Computed values

* La1 Os4 Y1 in F-43m, Y-site Lu (Lu_{Y}), 1 out of 4: PBEsol DOS near E_F (about ±0.4 eV) 1.089 states/eV per atom
* As2 Pd7 Zr1 in I4/mmm, Zr-site Nb (Nb_{Zr}), 1 out of 5: PBEsol DOS near E_F (about ±0.4 eV) 0.458 states/eV per atom
* Al3 As4 Ga2 P1(11-20) surface in R3m, 6.0 Å thick film: PBEsol E_vac − E_CBM 5.07 eV
* fergusonite YNbO4 in C2/c, Nb-site Cd (Cd_{Nb}), 1 out of 4: HSE06 ΔE_sub 12.64 eV
* WMo in P4/nmm, neutral W vacancy (site 1 of 2), 32-atom cell: r2SCAN average outward breathing displacement of the defect's nearest neighbours -0.022 Å, largest displacement magnitude among host-lattice atoms 0.027 Å
* Ag4 Se5 Te1(110) surface in I4/m, 18.5 Å thick film: LDA work function 5.16 eV
* Al5 Cu1 Y3(10-10) surface in P-62m, 12.0 Å thick film: HSE06 calculated bandgap energy 0.00 eV
* Au1 P8 Pd3 in R-3, neutral Pd monovacancy (V_{Pd}), supercell of 24 atoms: r²SCAN+D3(BJ) DOS near E_F (about ±0.4 eV) 0.315 states/eV per atom
* Al4 O7 Sr1 in C2/c, Al-site Na (Na_{Al}) (site 1 of 2), 1 out of 8: MACE-MPA-0 (machine-learned potential) ΔE_sub 7.46 eV
* In1 Li1 Nb1 Rh1 in F-43m: PBEsol cell volume per atom 15.4 Å³ per atom
* Ge3 Ta2 Zr3 in P63/mcm, Zr-site Nb (Nb_{Zr}), 1 out of 12: PBEsol ΔE_sub 0.92 eV
* Al2 Ga2 Yb1(100) surface in I4/mmm, 6.2 Å thick film: rVV10 (remark: 4f levels left out) calculated bandgap energy 0.00 eV